Simulation summary

compound; case; method; remark; result
the aqueous cleavage of the Si-O bond of Si(OH)2-O in the ring Si(OH)2O(Si(OH)2O)2 (a cluster model of strained SiO2) by F⁻; 3 further explicit waters, etchant at 1 mol/L, associative path; ωB97M-V/SMD//B3LYP-D4; "this method missed its lab check; the change with temperature is unreliable"; "Gibbs energy barrier at 80 °C (largest rise from the reactants or any minimum reached first) 51.9 kJ/mol; log10 of the Eyring rate per bond in s⁻¹ (80 °C, 1 mol/L of etchant) 5.2"
oxidation of the Si–H bond in the silicon cluster model Si(SiH3)(OH)2–H by aqueous H2O2; with 3 extra water molecules treated explicitly, 1 mol L⁻¹ etchant, oxidation via a multistep mechanism; ωB97M-V/SMD//B3LYP-D4; "this method missed its lab check; the change with temperature is unreliable"; "Gibbs energy barrier at 80 °C (largest rise from the reactants or any minimum reached first) 134.8 kJ/mol; log10 of the Eyring rate per bond in s⁻¹ (80 °C, 1 mol/L of etchant) -7.1"
the aqueous cleavage of the Ge-Si bond of GeH2(SiH3)-SiH3 (a cluster model of SiGe) by HF2⁻; 3 further explicit waters, etchant at 1 mol/L, direct path with no adduct; ωB97M-V/SMD//B3LYP-D4; "this method missed its lab check; the change with temperature is unreliable; ωB97M-V's barriers for Ge and SiGe are far above those from measured etch rates"; "Gibbs energy barrier at 80 °C (largest rise from the reactants or any minimum reached first) 168.2 kJ/mol; log10 of the Eyring rate per bond in s⁻¹ (80 °C, 1 mol/L of etchant) -12.0"
aqueous cleavage of the Ga-O bond of Ga(OH)2(H2O)-OSn(OH)3 (a cluster model of an oxide of In, Ga, Zn or Sn, such as IGZO or ITO) by water; pure-water hydrolysis, 3 explicit water molecules added; ωB97M-V/SMD//B3LYP-D4; "this method missed its lab check; the change with temperature is unreliable; the metal has fewer neighbors than in many solids, so may react far more easily than its film; the metal may hold too few waters; ωB97M-V's barriers on metals are below measured ones; forms with a further bridge, which can be much lower, were left out"; "Gibbs energy barrier at 80 °C (largest rise from the reactants or any minimum reached first) 29.2 kJ/mol; log10 of the Eyring rate per bond in s⁻¹ (80 °C, in pure water) 8.5; Gibbs energy barrier at 160 °C (largest rise from the reactants or any minimum reached first) 30.1 kJ/mol; log10 of the Eyring rate per bond in s⁻¹ (160 °C, in pure water) 9.3"
the aqueous cleavage of the Ge-O bond of GeCl(OH)2-OGeH3 (a cluster model of GeO2) by HF with H3O⁺; 3 further explicit waters, etchant at 1 mol/L, its parts already together, associative path; ωB97M-V/SMD//B3LYP-D4; "this method missed its lab check; the change with temperature is unreliable"; "Gibbs energy barrier at 80 °C (largest rise from the reactants or any minimum reached first) 49.3 kJ/mol; log10 of the Eyring rate per bond in s⁻¹ (80 °C, 1 mol/L of preassociated etchant) 5.6"
oxidative attack of CH3C(O)OOH on the Ge–H bond of the SiGe model cluster Ge(SiH3)3-H in aqueous solution; one-step oxidation pathway at c_etchant = 1 M, model with 3 additional explicit H₂O; ωB97M-V/SMD//B3LYP-D4; "this method missed its lab check; the change with temperature is unreliable; B3LYP-D4 and ωB97M-V disagree, so the saddle may be misplaced; probably too high, as this functional overestimates saddles with a long O-O bond; ωB97M-V's barriers for Ge and SiGe are far above those from measured etch rates"; "Gibbs energy barrier at 80 °C (largest rise from the reactants or any minimum reached first) 136.5 kJ/mol; log10 of the Eyring rate per bond in s⁻¹ (80 °C, 1 mol/L of etchant) -7.3"
H2PO4⁻-mediated Si–O bond scission in the SiO2 model cluster Si(OH)3-OSiH3 in water; 1 M etchant, 3 more waters treated explicitly, associative channel; ωB97M-V/SMD//B3LYP-D4; "this method missed its lab check; the change with temperature is unreliable"; "Gibbs energy barrier at 80 °C (largest rise from the reactants or any minimum reached first) 73.6 kJ/mol; log10 of the Eyring rate per bond in s⁻¹ (80 °C, 1 mol/L of etchant) 2.0; Gibbs energy barrier at 160 °C (largest rise from the reactants or any minimum reached first) 90.9 kJ/mol; log10 of the Eyring rate per bond in s⁻¹ (160 °C, 1 mol/L of etchant) 2.0"
attack of NH2O⁻ on Si(CH3)3-OSi(OH)3 (a cluster representing a silylated oxide or low-κ dielectric film) that breaks the Si–O bond in water; 1 M etchant, 3 more waters treated explicitly, associative channel; ωB97M-V/SMD//B3LYP-D4; "this method missed its lab check; the change with temperature is unreliable"; "Gibbs energy barrier at 80 °C (largest rise from the reactants or any minimum reached first) 90.0 kJ/mol; log10 of the Eyring rate per bond in s⁻¹ (80 °C, 1 mol/L of etchant) -0.4"